Simulation summary

When amorphous 62.5SiO2·25La2O3·12.5TiO2 is calculated with r2SCAN with HSE06's shift (remark: a learned potential made the glass), the calculated Tauc band gap is 4.55 eV and the refractive index (633 nm) is 1.809. When amorphous 52SnO2·28SiO2·20WO3 is calculated with r2SCAN with HSE06's shift (remark: a learned potential made the glass), the calculated Tauc band gap is 3.82 eV and the refractive index (633 nm) is 1.881. When amorphous SiOxNy (O:N = 67:33) is calculated with r2SCAN with HSE06's shift (remark: a learned potential made the glass), the calculated Tauc band gap is 5.16 eV and the refractive index (633 nm) is 1.636. When amorphous 50ZnO·22GeO2·20WO3·8SiO2 is calculated with r2SCAN with HSE06's shift (remark: a learned potential made the glass), the calculated Tauc band gap is 4.13 eV and the refractive index (633 nm) is 1.862. We ran r2SCAN with HSE06's shift on a-Ga28As22Sb5Se45 (remark: a learned potential made the glass; this method failed a lab check: Tauc gap, between like materials) and found that its calculated Tauc band gap is 1.35 eV. We ran r2SCAN with HSE06's shift on a-Si0.65Mg0.35O0.66N0.66 (remark: a learned potential made the glass) and found that its calculated Tauc band gap is 5.21 eV and its refractive index (633 nm) is 1.799. When amorphous As46Ge24Se30 is calculated with r2SCAN with HSE06's shift (remark: a learned potential made the glass; this method failed a lab check: Tauc gap, between like materials), the calculated Tauc band gap is 0.924 eV. We ran r2SCAN with HSE06's shift on amorphous Ti85Bi10W5 oxide (remark: a learned potential made the glass) and found that its calculated Tauc band gap is 3.80 eV and its refractive index (633 nm) is 2.426. When a-Sb40Te14Se46 is calculated with r2SCAN with HSE06's shift (remark: a learned potential made the glass; this method failed a lab check: Tauc gap, between like materials), the calculated Tauc band gap is 1.16 eV. We ran r2SCAN with HSE06's shift on a-Ge10Sb28Se57S5 (remark: a learned potential made the glass; this method failed a lab check: Tauc gap, between like materials) and found that its calculated Tauc band gap is 1.64 eV. We ran r2SCAN with HSE06's shift on a-Ga26Ge12Te62 (remark: a learned potential made the glass; this method failed a lab check: Tauc gap, between like materials) and found that its calculated Tauc band gap is 0.823 eV. We ran r2SCAN with HSE06's shift on amorphous 60Ta2O5·13.9Nb2O5·26.1ZrO2 (remark: a learned potential made the glass) and found that its calculated Tauc band gap is 4.46 eV and its refractive index (633 nm) is 2.154. We ran r2SCAN with HSE06's shift on a-Ge11Sb25Te39Se25 (remark: a learned potential made the glass; this method failed a lab check: Tauc gap, between like materials) and found that its calculated Tauc band gap is 0.862 eV. When amorphous 63SiO2·20.5Al2O3·16.4Y2O3 is calculated with r2SCAN with HSE06's shift (remark: a learned potential made the glass), the calculated Tauc band gap is 6.40 eV and the refractive index (633 nm) is 1.649. We ran r2SCAN with HSE06's shift on a-Si0.51Ca0.49O0.989N0.347 (remark: a learned potential made the glass) and found that its calculated Tauc band gap is 5.19 eV and its refractive index (633 nm) is 1.764. When amorphous Ta50Bi42Ti8 oxide is calculated with r2SCAN with HSE06's shift (remark: a learned potential made the glass), the calculated Tauc band gap is 3.99 eV and the refractive index (633 nm) is 2.283. When amorphous 89HfO2·4.7Lu2O3·6.3SrO is calculated with r2SCAN with HSE06's shift (remark: a learned potential made the glass), the calculated Tauc band gap is 5.52 eV and the refractive index (633 nm) is 2.054. We ran r2SCAN with HSE06's shift on a-Ge37Te63 (remark: a learned potential made the glass; this method failed a lab check: Tauc gap, between like materials) and found that its calculated Tauc band gap is 0.468 eV. We ran r2SCAN with HSE06's shift on a-La0.5Zr0.5O1.065N0.457 (remark: a learned potential made the glass) and found that its calculated Tauc band gap is 3.37 eV and its refractive index (633 nm) is 2.329. We ran r2SCAN with HSE06's shift on amorphous Si88Zr12 oxynitride with 46% N (remark: a learned potential made the glass) and found that its calculated Tauc band gap is 4.17 eV and its refractive index (633 nm) is 1.863. We ran r2SCAN with HSE06's shift on amorphous SiBOxNy (Si:B = 80:20, O:N = 89:11) (remark: a learned potential made the glass) and found that its calculated Tauc band gap is 6.78 eV and its refractive index (633 nm) is 1.502. When a-Si0.72Zr0.22Mg0.06O1.052N0.592 is calculated with r2SCAN with HSE06's shift (remark: a learned potential made the glass), the calculated Tauc band gap is 3.95 eV and the refractive index (633 nm) is 1.870. When amorphous 60La2O3·32ZrO2·8HfO2 is calculated with r2SCAN with HSE06's shift (remark: a learned potential made the glass), the calculated Tauc band gap is 5.08 eV and the refractive index (633 nm) is 2.092. We ran r2SCAN with HSE06's shift on amorphous 76.5TiO2·23.5Bi2O3 (remark: a learned potential made the glass) and found that its calculated Tauc band gap is 3.73 eV and its refractive index (633 nm) is 2.424.